{"compound": "amorphous InGaZnO4 of low density (4.75 g/cm³)", "system": "O atom (bonded to 1 In and 2 Ga; 2.95 Å from the defect) at interstitial H (charge -1; as H on metal; nearest metals Ga at 1.6 Å, Zn at 2.1 Å, Ga at 3.2 Å, Zn at 3.4 Å and In at 3.7 Å)", "method": "HSE06 on r2SCAN geometries", "remark": "such values missed their lab check; a learned potential made the glass; usually not the lowest form at this charge", "¹⁷O quadrupolar coupling constant C_Q [MHz]": 5.02}